Simulation summary

Crystal & Symmetry & System & Method & Remark & Result & measured \\
\hline
h-boron nitride & - & -2.25% equibiaxial strain in (0001) & DFT (LDA) & doubtful & orientationally averaged effective hole mass (harmonic average) 0.865 m_e & - \\
Cu3MnO3 & P4_2/mnm, No. 136 & - & PBE+U & - & lattice parameter along the a axis 9.545 angstrom; unit-cell parameter c 3.698 angstrom & - \\
InGa7As8 & P3m1 & - & GFN1-xTB (tight binding) & - & cell volume per atom 24.1 A^3/atom & - \\
Al2InN4Sc & Pm, No. 6 & - & hybrid DFT (HSE06) & - & calculated smallest direct gap 3.364 eV & - \\
N5Nb3V2 & I4/mmm, No. 139 & -0.5% equibiaxial strain in (001) & DFT-PBEsol & - & lattice parameter along the a axis 3.012 angstrom; unit-cell parameter c 21.44 angstrom; mass density 7.694 g/cm^3; mean nearest-neighbour (NN) spacing 2.100 angstrom; min. Nb–1NN distance 2.130 angstrom; longest Nb bond length in the first coordination shell 2.259 angstrom & - \\
willemite-II Si3N4 & I-43d & +2% uniaxial strain along [111] & HSE06@PBE & - & calculated band-gap energy 5.43 eV & unstrained Si3N4 (amorphous): band gap = 5.0 eV (approximate value) \\
CSiSn & P3m1, No. 156 & - & PET-MAD-S 1.6 (machine-learned potential) & - & lowest optical phonon frequency at Γ (imaginary shown as negative) 77.84 cm^-1 & - \\
In2Sb2Se3Te3 & Pm, No. 6 & - & PBE+D3(BJ) & - & ΔHf -0.21 eV per atom & - \\
BrPV & - & free-standing 2D crystal, both in-plane lattice constants changed by +1% & hybrid DFT (HSE06) & doubtful: a missing or small moment may come from starting with too little spin, or none & calculated band-gap energy 0.00 eV & - \\
AlGa2InN3P & Pm, No. 6 & -3% equibiaxial strain in (001) & DFT (r2SCAN) & - & cell volume per atom 13.7 A^3/atom & - \\
CHfTiW & R3m, No. 160 & - & MACE-MPA-0 (machine-learned potential) & - & elastic constant C44 39.51 GPa; ν_VRH 0.356; speed of sound (longitudinal, polycrystalline) 4.458 km/s; isotropic aggregate VS 2.110 km/s; Debye temperature derived from elastic moduli 285.8 K & - \\
cubic barium metaplumbate & - & - & SevenNet-0 (machine-learned potential) & - & ΔHf -1.73 eV per atom & - \\
O6Pb2SnTi & Pmm2, No. 25 & - & DFT-PBE & - & cell volume per atom 13.8 A^3/atom & - \\
HfO6Sr2Zr & P4/mmm, No. 123 & - & DFT (r2SCAN) & - & cell volume per atom 14.1 A^3/atom & - \\
Cu5S3Se2 & R3m & - & rSCAN & - & calculated band-gap energy 0.00 eV & - \\
AuGeLu & P6_3mc, No. 186 & +1.5% axial strain in the [11-20] direction & AM05 & - & calculated band-gap energy 0.00 eV & - \\